Simulation summary

Fe2Co2Ge (R-3m), (0001) surface, 4.1 Å film | DFT (r2SCAN) | E_vac − EF 3.97 eV
ScCoCuIn (F-43m), (110) surface, 8.8 Å film | hybrid DFT (HSE06) (remark: doubtful) | E_vac − EF 3.94 eV
ordered Si0.5Ge0.5 (P63mc, hexagonal), Va(Si)^0 defect (site 2 of 3), 36 atoms/cell | DFT (r2SCAN) | mean outward relaxation of the nearest neighbours around the defect -0.143 Å | maximum displacement of a host atom from its unrelaxed position 0.305 Å
ZrRh5Al4, (101)-cut slab, ≈9-Å-thick layer with the outermost Al substituted by In, indices in the ordered crystal's lattice basis | DFT (r2SCAN) | E_vac − EF 3.93 eV
In4Ga3N7 (I-4m2, tetragonal), C(N) defect (site 1 of 4), doped with 14.3% carbon | DFT (r2SCAN) | lattice parameter a 3.359 Å | c-axis length 34.38 Å | mean dopant–neighbour distance over the 4 closest atoms 2.128 Å | relative change in volume per atom 1.336 %
CdSnS2 (P63mc, hexagonal), (11-20) facet, 6.0 Å thin film | hybrid DFT (HSE06) | calculated minimum direct band gap 2.521 eV
ordered MoS1.5Se0.5 (R3m, rhombohedral), S(Se)^0 defect (site 1 of 2), 36-atom host supercell, chemical potentials taken from the elemental phases | rVV10 | defect formation enthalpy ΔHf -0.64 eV
La2Ni2GeAs (P-6m2, hexagonal), Ca(La) defect, 1 in every 8 substituted | PET-OMat-S (machine-learned potential) | ΔE_sub 0.76 eV
Zr6MoRh (I4/mmm, tetragonal), (100) facet, 7.0 Å thin film | DFT (r2SCAN) | DOS near EF (about ±0.2 eV) 0.840 states/eV per atom
TiV4Cr (C2/m, monoclinic), Va(Ti)^0 defect, 24 atoms/cell | DFT (r2SCAN) | DOS near EF (about ±0.4 eV) 1.371 states/eV per atom
Sn2ZnO3 (Pmn21, orthorhombic), Va(O)^0 defect (next to 2 Sn and 1 Zn), 24 atoms/cell | rVV10 | calculated maximum gap around the Fermi energy 0.829 eV | calculated energy separation between the highest filled and lowest empty states 0.829 eV
Ti2CoNiGe2 (Pmc21, orthorhombic) | r2SCAN-L | DOS near EF (about ±0.4 eV) 0.729 states/eV per atom